First-principles data

| formula | system | theory | remark | initial-state ΔBE(O 1s) vs. the O mean in the defect-free film [eV] |
|---|---|---|---|---|
| amorphous InGaZnO4 (cooled at 270 K/ps) | O atom (neighbours Ga at 1.88 Å (which has 4 O), Ga at 1.97 Å (5 O), In at 2.24 Å (5 O), In at 2.55 Å (6 O)), defect-free, quenched sample 3 | r2SCAN | not checked against measurements; a learned potential made the glass | 0.22 |